First-principles data

crystal; case; method; remark; quadrupole coupling C_Q of ⁷¹Ga [MHz]; field-gradient asymmetry η
low-density amorphous InGaZnO₄ (5.53 g/cm³); Ga atom (bonded to 4 O at 1.84 to 1.87 Å), quenched structure 2, no defects; DFT (r2SCAN); "such values missed their lab check; a learned potential made the glass"; -10.0; 0.50